protonolysis reaction SiHCl3(g) + CH3CH(CH3)OH(g) → SiCl3OCH(CH3)2(g) + H2(g) by transition-state theory with Eckart tunneling on CCSD(T)//ωB97X-D3(BJ) (remark: the same calculation in ωB97M-V missed its lab check on rates) → log10 of the rate constant in cm³ molecule⁻¹ s⁻¹ (100 °C, high-pressure limit) -31.3, log10 of the rate constant in cm³ molecule⁻¹ s⁻¹ (200 °C, high-pressure limit) -28.1, log10 of the rate constant in cm³ molecule⁻¹ s⁻¹ (300 °C, high-pressure limit) -26.0, log10 of the rate constant in cm³ molecule⁻¹ s⁻¹ (400 °C, high-pressure limit) -24.4
the gas-phase insertion Pt(CH3)3Cp + SiH2 → Pt(SiH2CH3)(CH3)2Cp by transition-state theory with Eckart tunneling on PBE0-D3(BJ)//ωB97X-D3(BJ) (remark: the same calculation in ωB97M-V missed its lab check on rates; may be far slower at low pressure) → log10 of the rate constant in cm³ molecule⁻¹ s⁻¹ (100 °C, high-pressure limit) -13.5, log10 of the rate constant in cm³ molecule⁻¹ s⁻¹ (200 °C, high-pressure limit) -13.8, log10 of the rate constant in cm³ molecule⁻¹ s⁻¹ (300 °C, high-pressure limit) -14.0, log10 of the rate constant in cm³ molecule⁻¹ s⁻¹ (400 °C, high-pressure limit) -14.1
protonolysis reaction MoO2F2(g) + HI(g) → MoO2FI(g) + HF(g) by transition-state theory with Eckart tunneling on CCSD(T)//ωB97X-D3(BJ) (remark: the same calculation in ωB97M-V missed its lab check on rates; its basis overbinds saddles with such heavy atoms, so the barrier is probably too low) → log10 of the rate constant in cm³ molecule⁻¹ s⁻¹ (100 °C, high-pressure limit) -19.2, log10 of the rate constant in cm³ molecule⁻¹ s⁻¹ (200 °C, high-pressure limit) -18.0, log10 of the rate constant in cm³ molecule⁻¹ s⁻¹ (300 °C, high-pressure limit) -17.1, log10 of the rate constant in cm³ molecule⁻¹ s⁻¹ (400 °C, high-pressure limit) -16.5
gas-phase abstraction Cu(iPr-amd) + H → Cu(CH3CH(CH3)NC(CH2)NCH(CH3)CH3) + H2, iPr-amd: N,N'-diisopropylacetamidinate by transition-state theory with Eckart tunneling on r2SCAN-D4//ωB97X-D3(BJ) (remark: not checked against measurements) → log10 of the rate constant in cm³ molecule⁻¹ s⁻¹ (100 °C, high-pressure limit) -11.2, log10 of the rate constant in cm³ molecule⁻¹ s⁻¹ (200 °C, high-pressure limit) -11.2, log10 of the rate constant in cm³ molecule⁻¹ s⁻¹ (300 °C, high-pressure limit) -11.1, log10 of the rate constant in cm³ molecule⁻¹ s⁻¹ (400 °C, high-pressure limit) -11.0
gas-phase abstraction Ir(MeCp)(chd) + NH2 → Ir(cyclo[C(CH2)CHCHCHCH])(chd) + NH3, chd: 1,3-cyclohexadiene by transition-state theory with Eckart tunneling on r2SCAN-D4//ωB97X-D3(BJ) (remark: not checked against measurements) → log10 of the rate constant in cm³ molecule⁻¹ s⁻¹ (100 °C, high-pressure limit) -14.2, log10 of the rate constant in cm³ molecule⁻¹ s⁻¹ (200 °C, high-pressure limit) -14.1, log10 of the rate constant in cm³ molecule⁻¹ s⁻¹ (300 °C, high-pressure limit) -14.0, log10 of the rate constant in cm³ molecule⁻¹ s⁻¹ (400 °C, high-pressure limit) -13.9
gas-phase reaction HfI4 + Si(OCH3)(OSiH3)3 → Hf(OSi(OSiH3)3)I3 + CH3I, second reactant: a molecular model of a methoxy group; surface modeled: silica by transition-state theory with Eckart tunneling on PBE0-D3(BJ)//ωB97X-D3(BJ) (remark: not checked against measurements; another of the model's groups binds in the highest saddle, which may lie too low) → log10 of the rate constant in cm³ molecule⁻¹ s⁻¹ (100 °C, high-pressure limit) -34.4, log10 of the rate constant in cm³ molecule⁻¹ s⁻¹ (200 °C, high-pressure limit) -30.7, log10 of the rate constant in cm³ molecule⁻¹ s⁻¹ (300 °C, high-pressure limit) -28.3, log10 of the rate constant in cm³ molecule⁻¹ s⁻¹ (400 °C, high-pressure limit) -26.4
gas-phase reaction MoOF4 + SiH3OH → MoO(OSiH3)F3 + HF, second reactant: a molecular model of a lone silanol, in its smallest model; surface modeled: silica by transition-state theory with Eckart tunneling on PBE0-D3(BJ)//ωB97X-D3(BJ) (remark: not checked against measurements) → log10 of the rate constant in cm³ molecule⁻¹ s⁻¹ (100 °C, high-pressure limit) -16.2, log10 of the rate constant in cm³ molecule⁻¹ s⁻¹ (200 °C, high-pressure limit) -15.8, log10 of the rate constant in cm³ molecule⁻¹ s⁻¹ (300 °C, high-pressure limit) -15.5, log10 of the rate constant in cm³ molecule⁻¹ s⁻¹ (400 °C, high-pressure limit) -15.3
the gas-phase silylation TiCl4 + SiH2Cl2 → Ti(SiHCl2)Cl3 + HCl by transition-state theory with Eckart tunneling on CCSD(T)//ωB97X-D3(BJ) (remark: not checked against measurements; its basis overbinds saddles with such heavy atoms, so the barrier is probably too low) → log10 of the rate constant in cm³ molecule⁻¹ s⁻¹ (100 °C, high-pressure limit) -42.3, log10 of the rate constant in cm³ molecule⁻¹ s⁻¹ (200 °C, high-pressure limit) -36.3, log10 of the rate constant in cm³ molecule⁻¹ s⁻¹ (300 °C, high-pressure limit) -32.4, log10 of the rate constant in cm³ molecule⁻¹ s⁻¹ (400 °C, high-pressure limit) -29.6
the gas-phase protolysis CoCp(CO)2 + HCl → CoCl(CO)2 + CpH by transition-state theory with Eckart tunneling on PW6B95-D3(BJ)//ωB97X-D3(BJ) (remark: the same calculation in ωB97M-V missed its lab check on rates; needs a change of spin, so may be far slower) → log10 of the rate constant in cm³ molecule⁻¹ s⁻¹ (100 °C, triplet path, high-pressure limit) -20.8, log10 of the rate constant in cm³ molecule⁻¹ s⁻¹ (200 °C, triplet path, high-pressure limit) -19.0, log10 of the rate constant in cm³ molecule⁻¹ s⁻¹ (300 °C, triplet path, high-pressure limit) -17.8, log10 of the rate constant in cm³ molecule⁻¹ s⁻¹ (400 °C, triplet path, high-pressure limit) -16.9
metathesis reaction SiCl4 + SiH2I2 → SiCl3I + SiH2ClI in the gas phase by transition-state theory with Eckart tunneling on CCSD(T)//ωB97X-D3(BJ) (remark: not checked against measurements; its basis overbinds saddles with such heavy atoms, so the barrier is probably too low) → log10 of the rate constant in cm³ molecule⁻¹ s⁻¹ (100 °C, high-pressure limit) -41.6, log10 of the rate constant in cm³ molecule⁻¹ s⁻¹ (200 °C, high-pressure limit) -35.9, log10 of the rate constant in cm³ molecule⁻¹ s⁻¹ (300 °C, high-pressure limit) -32.2, log10 of the rate constant in cm³ molecule⁻¹ s⁻¹ (400 °C, high-pressure limit) -29.6
gas-phase reaction SiCl(CH3)3 + cyclo[OSiH2OSiH2OSiH2] → Si(CH3)3(OSiH2OSiH2OSiH2Cl), second reactant: a molecular model of a siloxane ring of three Si; surface modeled: silica by transition-state theory with Eckart tunneling on PBE0-D3(BJ)//ωB97X-D3(BJ) (remark: not checked against measurements; part of the path wasn't followed, so the barrier may be higher) → log10 of the rate constant in cm³ molecule⁻¹ s⁻¹ (100 °C, high-pressure limit) -35.2, log10 of the rate constant in cm³ molecule⁻¹ s⁻¹ (200 °C, high-pressure limit) -31.0, log10 of the rate constant in cm³ molecule⁻¹ s⁻¹ (300 °C, high-pressure limit) -28.2, log10 of the rate constant in cm³ molecule⁻¹ s⁻¹ (400 °C, high-pressure limit) -26.2
the gas-phase abstraction YCl3 + H → YCl2 + HCl by transition-state theory with Eckart tunneling on CCSD(T)//ωB97X-D3(BJ) (remark: not checked against measurements; its basis overbinds saddles with such heavy atoms, so the barrier is probably too low) → log10 of the rate constant in cm³ molecule⁻¹ s⁻¹ (100 °C, high-pressure limit) -19.1, log10 of the rate constant in cm³ molecule⁻¹ s⁻¹ (200 °C, high-pressure limit) -16.6, log10 of the rate constant in cm³ molecule⁻¹ s⁻¹ (300 °C, high-pressure limit) -15.2, log10 of the rate constant in cm³ molecule⁻¹ s⁻¹ (400 °C, high-pressure limit) -14.3
abstraction TiI4(g) + H(g) → TiI3(g) + HI(g) by transition-state theory with Eckart tunneling on r2SCAN-D4//ωB97X-D3(BJ) (remark: not checked against measurements) → log10 of the rate constant in cm³ molecule⁻¹ s⁻¹ (100 °C, high-pressure limit) -9.4, log10 of the rate constant in cm³ molecule⁻¹ s⁻¹ (200 °C, high-pressure limit) -9.4, log10 of the rate constant in cm³ molecule⁻¹ s⁻¹ (300 °C, high-pressure limit) -9.5, log10 of the rate constant in cm³ molecule⁻¹ s⁻¹ (400 °C, high-pressure limit) -9.5
protonolysis reaction SiCl4(g) + HCOOH(g) → SiCl3OCHO(g) + HCl(g) by transition-state theory with Eckart tunneling on PW6B95-D3(BJ)//ωB97X-D3(BJ) (remark: the same calculation in ωB97M-V missed its lab check on rates) → log10 of the rate constant in cm³ molecule⁻¹ s⁻¹ (100 °C, high-pressure limit) -25.7, log10 of the rate constant in cm³ molecule⁻¹ s⁻¹ (200 °C, high-pressure limit) -23.4, log10 of the rate constant in cm³ molecule⁻¹ s⁻¹ (300 °C, high-pressure limit) -21.8, log10 of the rate constant in cm³ molecule⁻¹ s⁻¹ (400 °C, high-pressure limit) -20.7
gas-phase ligand exchange Ru(EtCp)(dmpd) + Al(CH3)3 → Ru(dmpd)(CH3) + Al(EtCp)(CH3)2, dmpd: 2,4-dimethylpentadienyl by transition-state theory with Eckart tunneling on PW6B95-D3(BJ)//ωB97X-D3(BJ) (remark: not checked against measurements; in ωB97M-V at 300 °C it's limited by the products' separation, so only an upper bound) → log10 of the rate constant in cm³ molecule⁻¹ s⁻¹ (100 °C, high-pressure limit) -40.7, log10 of the rate constant in cm³ molecule⁻¹ s⁻¹ (200 °C, high-pressure limit) -33.7, log10 of the rate constant in cm³ molecule⁻¹ s⁻¹ (300 °C, high-pressure limit) -29.2, log10 of the rate constant in cm³ molecule⁻¹ s⁻¹ (400 °C, high-pressure limit) -26.1
protonolysis reaction MoOCl4(g) + HI(g) → MoOCl3I(g) + HCl(g) by transition-state theory with Eckart tunneling on PW6B95-D3(BJ)//ωB97X-D3(BJ) (remark: the same calculation in ωB97M-V missed its lab check on rates) → log10 of the rate constant in cm³ molecule⁻¹ s⁻¹ (100 °C, high-pressure limit) -19.8, log10 of the rate constant in cm³ molecule⁻¹ s⁻¹ (200 °C, high-pressure limit) -18.4, log10 of the rate constant in cm³ molecule⁻¹ s⁻¹ (300 °C, high-pressure limit) -17.4, log10 of the rate constant in cm³ molecule⁻¹ s⁻¹ (400 °C, high-pressure limit) -16.7
gas-phase reaction WF6 + SiH3OSiOSiH3 → W(SiF(OSiH3)2)F5, second reactant: a molecular model of a twofold Si, which is a silylene; surface modeled: silica by transition-state theory with Eckart tunneling on PW6B95-D3(BJ)//ωB97X-D3(BJ) (remark: not checked against measurements) → log10 of the rate constant in cm³ molecule⁻¹ s⁻¹ (100 °C, high-pressure limit) -14.9, log10 of the rate constant in cm³ molecule⁻¹ s⁻¹ (200 °C, high-pressure limit) -15.0, log10 of the rate constant in cm³ molecule⁻¹ s⁻¹ (300 °C, high-pressure limit) -15.0, log10 of the rate constant in cm³ molecule⁻¹ s⁻¹ (400 °C, high-pressure limit) -15.0
addition reaction MoOF4 + BH3 → MoH(BH2O)F4 in the gas phase by transition-state theory with Eckart tunneling on ωB97M-V//ωB97X-D3(BJ) (remark: not checked against measurements; may be far slower at low pressure) → log10 of the rate constant in cm³ molecule⁻¹ s⁻¹ (100 °C, high-pressure limit) -17.0, log10 of the rate constant in cm³ molecule⁻¹ s⁻¹ (200 °C, high-pressure limit) -16.1, log10 of the rate constant in cm³ molecule⁻¹ s⁻¹ (300 °C, high-pressure limit) -15.5, log10 of the rate constant in cm³ molecule⁻¹ s⁻¹ (400 °C, high-pressure limit) -15.1
the gas-phase insertion NbH3Cp2 + SiH2 → NbH2(SiH3)Cp2 by transition-state theory with Eckart tunneling on r2SCAN-D4//ωB97X-D3(BJ) (remark: the same calculation in ωB97M-V missed its lab check on rates; in ωB97M-V at 300 °C it's limited by collisions, so only an upper bound; overstated, as the saddle lies below the reactants; may be far slower at low pressure) → log10 of the rate constant in cm³ molecule⁻¹ s⁻¹ (100 °C, high-pressure limit) -9.4, log10 of the rate constant in cm³ molecule⁻¹ s⁻¹ (200 °C, high-pressure limit) -9.3, log10 of the rate constant in cm³ molecule⁻¹ s⁻¹ (300 °C, high-pressure limit) -9.3, log10 of the rate constant in cm³ molecule⁻¹ s⁻¹ (400 °C, high-pressure limit) -9.2
the gas-phase addition OsO4 + Si2H6 → OsO2(SiH3O)2 by transition-state theory with Eckart tunneling on CCSD(T)//ωB97X-D3(BJ) (remark: not checked against measurements; may be far slower at low pressure; its basis overbinds saddles with such heavy atoms, so the barrier is probably too low) → log10 of the rate constant in cm³ molecule⁻¹ s⁻¹ (100 °C, high-pressure limit) -24.1, log10 of the rate constant in cm³ molecule⁻¹ s⁻¹ (200 °C, high-pressure limit) -21.9, log10 of the rate constant in cm³ molecule⁻¹ s⁻¹ (300 °C, high-pressure limit) -20.5, log10 of the rate constant in cm³ molecule⁻¹ s⁻¹ (400 °C, high-pressure limit) -19.4
silylation channel of the gas-phase TaF5 + SiHCl3 reaction leading to Ta(SiCl3)F4 + HF by transition-state theory with Eckart tunneling on PW6B95-D3(BJ)//ωB97X-D3(BJ) (remark: not checked against measurements) → log10 of the rate constant in cm³ molecule⁻¹ s⁻¹ (100 °C, high-pressure limit) -38.4, log10 of the rate constant in cm³ molecule⁻¹ s⁻¹ (200 °C, high-pressure limit) -33.4, log10 of the rate constant in cm³ molecule⁻¹ s⁻¹ (300 °C, high-pressure limit) -30.2, log10 of the rate constant in cm³ molecule⁻¹ s⁻¹ (400 °C, high-pressure limit) -27.8
gas-phase silylation IrCp(CO)2 + SiH4 → Ir(SiH3)(CO)2 + CpH by transition-state theory with Eckart tunneling on r2SCAN-D4//ωB97X-D3(BJ) (remark: not checked against measurements; a lower saddle may exist) → log10 of the rate constant in cm³ molecule⁻¹ s⁻¹ (100 °C, high-pressure limit) -29.0, log10 of the rate constant in cm³ molecule⁻¹ s⁻¹ (200 °C, high-pressure limit) -25.7, log10 of the rate constant in cm³ molecule⁻¹ s⁻¹ (300 °C, high-pressure limit) -23.5, log10 of the rate constant in cm³ molecule⁻¹ s⁻¹ (400 °C, high-pressure limit) -22.0
the gas-phase abstraction Ir(MeCp)(cod) + CH3 → Ir(cyclo[C(CH2)CHCHCHCH])(cod) + CH4, cod: 1,5-cyclooctadiene by transition-state theory with Eckart tunneling on ωB97M-V//ωB97X-D3(BJ) (remark: not checked against measurements) → log10 of the rate constant in cm³ molecule⁻¹ s⁻¹ (100 °C, high-pressure limit) -19.1, log10 of the rate constant in cm³ molecule⁻¹ s⁻¹ (200 °C, high-pressure limit) -18.2, log10 of the rate constant in cm³ molecule⁻¹ s⁻¹ (300 °C, high-pressure limit) -17.5, log10 of the rate constant in cm³ molecule⁻¹ s⁻¹ (400 °C, high-pressure limit) -16.9
the gas-phase reaction Al(CH3CH(CH3)O)(CH3)2 + SiH(NH2)3 → AlH(CH3CH(CH3)O)(CH3) + Si(CH3)(NH2)3, second reactant: a molecular model of a hydride on nitride; surface modeled: silicon nitride by transition-state theory with Eckart tunneling on PBE0-D3(BJ)//ωB97X-D3(BJ) (remark: not checked against measurements; the pair has a much lower bound form, so the molecule may stay on the site instead; another of the model's groups binds in the highest saddle, which may lie too low) → log10 of the rate constant in cm³ molecule⁻¹ s⁻¹ (100 °C, high-pressure limit) -22.6, log10 of the rate constant in cm³ molecule⁻¹ s⁻¹ (200 °C, high-pressure limit) -21.6, log10 of the rate constant in cm³ molecule⁻¹ s⁻¹ (300 °C, high-pressure limit) -20.9, log10 of the rate constant in cm³ molecule⁻¹ s⁻¹ (400 °C, high-pressure limit) -20.4
the gas-phase reaction CH3CH2SH + Si(NH2)(OSiH3)3 → NH3 + Si(OSiH3)3(SCH2CH3), second reactant: a molecular model of an amino group on oxide; surface modeled: silicon oxynitride by transition-state theory with Eckart tunneling on PW6B95-D3(BJ)//ωB97X-D3(BJ) (remark: not checked against measurements) → log10 of the rate constant in cm³ molecule⁻¹ s⁻¹ (100 °C, high-pressure limit) -30.9, log10 of the rate constant in cm³ molecule⁻¹ s⁻¹ (200 °C, high-pressure limit) -28.0, log10 of the rate constant in cm³ molecule⁻¹ s⁻¹ (300 °C, high-pressure limit) -26.1, log10 of the rate constant in cm³ molecule⁻¹ s⁻¹ (400 °C, high-pressure limit) -24.8
protonolysis reaction SiH(CH3)3(g) + CH3OH(g) → SiH(CH3)2(OCH3)(g) + CH4(g) by transition-state theory with Eckart tunneling on PBE0-D3(BJ)//ωB97X-D3(BJ) (remark: the same calculation in ωB97M-V missed its lab check on rates) → log10 of the rate constant in cm³ molecule⁻¹ s⁻¹ (100 °C, high-pressure limit) -37.4, log10 of the rate constant in cm³ molecule⁻¹ s⁻¹ (200 °C, high-pressure limit) -32.5, log10 of the rate constant in cm³ molecule⁻¹ s⁻¹ (300 °C, high-pressure limit) -29.3, log10 of the rate constant in cm³ molecule⁻¹ s⁻¹ (400 °C, high-pressure limit) -27.0
the gas-phase ligand exchange SnCl4 + SiH3N(CH3)2 → Sn(N(CH3)2)Cl3 + SiH3Cl by transition-state theory with Eckart tunneling on ωB97M-V//ωB97X-D3(BJ) (remark: not checked against measurements) → log10 of the rate constant in cm³ molecule⁻¹ s⁻¹ (100 °C, high-pressure limit) -20.4, log10 of the rate constant in cm³ molecule⁻¹ s⁻¹ (200 °C, high-pressure limit) -19.4, log10 of the rate constant in cm³ molecule⁻¹ s⁻¹ (300 °C, high-pressure limit) -18.8, log10 of the rate constant in cm³ molecule⁻¹ s⁻¹ (400 °C, high-pressure limit) -18.2
gas-phase reaction MoOF4 + Si(NH2)4 → Mo(OSi(NH2)3)(NH2)F4, second reactant: a molecular model of an amino group; surface modeled: silicon nitride by transition-state theory with Eckart tunneling on PBE0-D3(BJ)//ωB97X-D3(BJ) (ωB97X-V for some structures) (remark: not checked against measurements; part of the path wasn't followed, so the barrier may be higher) → log10 of the rate constant in cm³ molecule⁻¹ s⁻¹ (100 °C, high-pressure limit) -23.9, log10 of the rate constant in cm³ molecule⁻¹ s⁻¹ (200 °C, high-pressure limit) -22.1, log10 of the rate constant in cm³ molecule⁻¹ s⁻¹ (300 °C, high-pressure limit) -20.8, log10 of the rate constant in cm³ molecule⁻¹ s⁻¹ (400 °C, high-pressure limit) -19.9
gas-phase reaction Hf(CH3)2Cp2 + SiH(OSiH3)3 → HfH(CH3)2Cp + Si(OSiH3)3(cyclo[CHCHCHCHCH]), second reactant: a molecular model of a hydride; surface modeled: silica by transition-state theory with Eckart tunneling on PW6B95-D3(BJ)//ωB97X-D3(BJ) (remark: not checked against measurements; another of the model's groups binds in the highest saddle, which may lie too low) → log10 of the rate constant in cm³ molecule⁻¹ s⁻¹ (100 °C, high-pressure limit) -38.9, log10 of the rate constant in cm³ molecule⁻¹ s⁻¹ (200 °C, high-pressure limit) -34.3, log10 of the rate constant in cm³ molecule⁻¹ s⁻¹ (300 °C, high-pressure limit) -31.2, log10 of the rate constant in cm³ molecule⁻¹ s⁻¹ (400 °C, high-pressure limit) -29.1
gas-phase reaction Hf(CH3O)(MeCp)2(CH3) + Si(NH2)4 → Hf(NHSi(NH2)3)(MeCp)2(CH3) + CH3OH, second reactant: a molecular model of an amino group; surface modeled: silicon nitride by transition-state theory with Eckart tunneling on PW6B95-D3(BJ)//ωB97X-D3(BJ) (remark: not checked against measurements) → log10 of the rate constant in cm³ molecule⁻¹ s⁻¹ (100 °C, high-pressure limit) -25.3, log10 of the rate constant in cm³ molecule⁻¹ s⁻¹ (200 °C, high-pressure limit) -23.4, log10 of the rate constant in cm³ molecule⁻¹ s⁻¹ (300 °C, high-pressure limit) -22.2, log10 of the rate constant in cm³ molecule⁻¹ s⁻¹ (400 °C, high-pressure limit) -21.4
gas-phase oxygen atom transfer (OAT) reaction of CrO2Cl2 with CO forming CrOCl2 and CO2 by transition-state theory with Eckart tunneling on ωB97M-V//ωB97X-D3(BJ) (remark: this method missed its lab check on rates; spin-contaminated; needs a change of spin, so may be far slower) → log10 of the rate constant in cm³ molecule⁻¹ s⁻¹ (100 °C, singlet path, high-pressure limit) -24.5, log10 of the rate constant in cm³ molecule⁻¹ s⁻¹ (200 °C, singlet path, high-pressure limit) -22.0, log10 of the rate constant in cm³ molecule⁻¹ s⁻¹ (300 °C, singlet path, high-pressure limit) -20.3, log10 of the rate constant in cm³ molecule⁻¹ s⁻¹ (400 °C, singlet path, high-pressure limit) -19.1
the gas-phase silylation MoO2I2 + SiH4 → MoO2(SiH3)I + HI by transition-state theory with Eckart tunneling on PW6B95-D3(BJ)//ωB97X-D3(BJ) (remark: not checked against measurements) → log10 of the rate constant in cm³ molecule⁻¹ s⁻¹ (100 °C, high-pressure limit) -34.3, log10 of the rate constant in cm³ molecule⁻¹ s⁻¹ (200 °C, high-pressure limit) -29.7, log10 of the rate constant in cm³ molecule⁻¹ s⁻¹ (300 °C, high-pressure limit) -26.6, log10 of the rate constant in cm³ molecule⁻¹ s⁻¹ (400 °C, high-pressure limit) -24.5